Computed values

monoclinic ZrTaS4 (No. 10) was studied in r²SCAN+D4, where its bulk modulus B0 equals 39 GPa.

Within r²SCAN+rVV10, the (001) surface of SrNbO3 (Pnma) is found to have a work function Φ of 2.84 eV.

Within r²SCAN+rVV10, triclinic MoIn3Al8Sb12 (No. 1) is found to have a bulk modulus B0 of 53 GPa.

rhombohedral Hf5CN3F (No. 160) (no spin) was studied in r2SCAN, where its cell volume per atom equals 13.8 Å³/atom.